DFT results

According to r²SCAN, InGa2Al3As6 (P3m1) has a cell volume per atom of 23.7 Å^3/atom.
According to r2SCAN+D4, Li₂CaOS (P4/mmm) has an electron band mass of 0.46 m_e.